Crystal & Symmetry & System & Method & Remark & Highest optical phonon frequency at Γ [cm⁻¹] \\
\hline
rhombohedral Al1 Ba1 Cu2 & R$\bar{3}$m, No. 166 & +2.25% uniaxial strain along [0001], other dimensions held & r2SCAN & without LO-TO splitting & 314 \\